DFT results

Task: estimate the ωB97X-D3(BJ) result for the TS of the protolysis SiBr4(g) + (CH3)3CNH2(g) → SiBr3NHC(CH3)3(g) + HBr(g) (on the singlet surface).
Answer: Si-Br distance (breaking bond) 3.10 Å, Si-Br Mayer bond order (breaking bond) 0.30, H-N distance (breaking bond) 1.07 Å, H-N Mayer bond order (breaking bond) 0.76, Si-N distance (forming bond) 1.84 Å and Si-N Mayer bond order (forming bond) 0.92

Task: estimate the ωB97X-D3(BJ) result for the transition state of the gas-phase insertion SiBr4 + SiF2 → SiBr3SiBrF2 (singlet path).
Answer: Si-Br distance (breaking bond) 2.31 Å, Si-Br Mayer bond order (breaking bond) 0.92, Si-Si distance (forming bond) 2.55 Å, Si-Si Mayer bond order (forming bond) 0.65, Si-Br distance (forming bond) 2.64 Å and Si-Br Mayer bond order (forming bond) 0.46

Task: estimate the ωB97X-D3(BJ) result for the product adduct in the gas-phase ligand-exchange reaction of SiBr2(CH3)2 with Al(CH3)3 to give SiBr(CH3)3 and Al(CH3)2Br (2S+1 = 1).
Answer: Si-Br distance (bond that the reaction breaks) 4.03 Å, Si-Br Mayer bond order (bond that the reaction breaks) 0.00, Al-C distance (bond that the reaction breaks) 3.98 Å, Al-C Mayer bond order (bond that the reaction breaks) 0.00, Si-C distance (bond that the reaction forms) 1.85 Å and Si-C Mayer bond order (bond that the reaction forms) 1.19

Task: estimate the ωB97X-D3(BJ) result for the gas-phase protolysis SiH(CH3)3 + HBr → SiBr(CH3)3 + H2.
Answer: Si-Br distance (new bond in the first product) 2.24 Å, Si-Br Mayer bond order (new bond in the first product) 1.06, Hirshfeld charge on the Si in the first product 0.37 e, H-H distance (new bond in the second product) 0.76 Å and H-H Mayer bond order (new bond in the second product) 1.00